Simulation summary

* gaseous InMe2F, name: fluorodimethylindium: binary-encounter-Bethe (BEB) theory on G0W0 levels//ωB97X-D3(BJ) (remark: not checked against measurements) total EI cross section (12 eV) 0.253 Å², total EI cross section (15 eV) 1.18 Å², total EI cross section (20 eV) 3.68 Å², total EI cross section (30 eV) 7.31 Å², total EI cross section (50 eV) 10.7 Å², total EI cross section (70 eV) 11.7 Å²
* gaseous Zn(OSiMe3)2, name: bis(trimethylsiloxo)zinc: binary-encounter-Bethe (BEB) theory on G0W0 levels//ωB97X-D3(BJ) (remark: not checked against measurements) total EI cross section (12 eV) 0.714 Å², total EI cross section (15 eV) 3.57 Å², total EI cross section (20 eV) 10.7 Å², total EI cross section (30 eV) 20.8 Å², total EI cross section (50 eV) 29.2 Å², total EI cross section (70 eV) 31.1 Å²